At the r2SCAN meta-GGA level, an O atom (neighbours Ga at 1.87 Å (which has 4 O), Zn at 2.12 Å (5 O), In at 2.19 Å (5 O), In at 2.33 Å (5 O); 2.49 Å from the defect) at interstitial H (charge -1; as H on metal; nearest metals In at 1.9 Å, In at 2.0 Å, Ga at 2.7 Å, Ga at 2.8 Å and Zn at 3.0 Å) in amorphous InGaZnO4 (cooled at 3 K/ps) (remark: not checked against measurements; a learned potential made the glass; usually not the lowest form at this charge; without the cell's charged background, about 0.2 eV higher per unit of positive charge; with the core hole its sign may differ) shows an initial-state O 1s binding energy relative to the average for oxygen in the defect-free film of -0.05 eV and an initial-state O 1s core-level binding energy shift relative to the same atom in the defect-free structure of -0.35 eV.